Simulation summary

We ran PBEsol on YRh3C in Pm-3m and found that its lowest optical phonon at the zone centre (negative if imaginary) is 114.1 cm⁻¹.

When Cu2Cd2S3Se in Cm, no. 8 is calculated with SevenNet-l3i5 (machine-learned potential), the lowest optical phonon at the zone centre (negative if imaginary) is 40.74 cm⁻¹.

When Cr2Tl in I4/mmm (+1.5% uniaxial strain along [001], other dimensions held) is calculated with PBE, the lowest optical phonon at the zone centre (negative if imaginary) is 106.1 cm⁻¹.

When ordered TiSi0.5Ge0.5 in P-6m2, no. 187 (-2.4% biaxial strain in the (0001) plane) is calculated with optB88-vdW, the lowest optical phonon at the zone centre (negative if imaginary) is 167.8 cm⁻¹.